According to r2SCAN, AgCu (space group No. 123) (under uniaxial strain of -1% in the [100] direction) (remark: doubtful) has an average Fermi velocity of 12.30 10⁵ m/s. At the WC level, Fe$_3$Pt (space group No. 123) (remark: doubtful) shows an average Fermi velocity of 2.472 10⁵ m/s. According to PBEsol, B11 TiAg (space group P4/nmm) (+1.6% uniaxial strain along [110], other dimensions held) (remark: doubtful) has an average Fermi velocity of 3.772 10⁵ m/s. At the PBEsol level, AuCu3-type UAl$_3$ (remark: not the ground state; doubtful) shows an average Fermi velocity of 1.925 10⁵ m/s. According to PBEsol, AgInSeTe (space group R3m) (+2.4% biaxial strain in the (0001) plane) (remark: doubtful) has an average Fermi velocity of 3.378 10⁵ m/s. At the v2-sregTM level, NbWB$_2$ (space group No. 38) (remark: doubtful) shows an average Fermi velocity of 5.900 10⁵ m/s. According to PBEsol, TaN (space group No. 194) (lattice parameters set to HfN values) (remark: doubtful) has an average Fermi velocity of 5.295 10⁵ m/s. At the optB88-vdW level, hcp Cd (pressurized to 3 GPa) (remark: doubtful) shows an average Fermi velocity of 11.80 10⁵ m/s. According to PBEsol, CuScSeTe (space group No. 160) (lattice parameters set to CuGaSeTe values) (remark: doubtful) has an average Fermi velocity of 1.813 10⁵ m/s. At the MS-PBEl level, ZrPd (space group No. 129) (lattice parameters set to NbPd values) (remark: doubtful) shows an average Fermi velocity of 3.607 10⁵ m/s. At the r2SCAN level, RuPtRhAl (space group No. 216) (lattice parameters set to RuPtNiAl values) shows an average Fermi velocity of 2.314 10⁵ m/s. At the HSE06 level, MgLi$_3$ (space group No. 221) (remark: doubtful) shows an average Fermi velocity of 9.799 10⁵ m/s.